Calculated properties

Crystal & Case & Functional & Remark & Lower principal strain of the bottom electrode to fit the film (positive if tensile) [%] & Higher principal strain of the bottom electrode to fit the film (positive if tensile) [%] & Lower principal strain of the top electrode to fit the film (positive if tensile) [%] & Higher principal strain of the top electrode to fit the film (positive if tensile) [%] \\
\hline
a shorted capacitor of wurtzite Al0.67Sc0.33N (0001) on Ti-ended TiN(111) and under Al(111) & 8 cation planes thick, ordered alloy with zigzag chains of the rarer cation, rock-salt TiN and fcc Al strained to fit the film, abrupt single-domain model & r2SCAN+rVV10 & not checked against measurements & -5.6 & -5.1 & 0.0 & 0.5 \\
a shorted capacitor of wurtzite Al0.67Sc0.33N (0001) on Ti-ended TiN(111) and under Ru(0001) & 8 cation planes thick, ordered alloy with zigzag chains of the rarer cation, rock-salt TiN and hcp Ru strained to fit the film, abrupt single-domain model & r2SCAN+rVV10 & not checked against measurements & -5.6 & -5.1 & 4.4 & 4.9 \\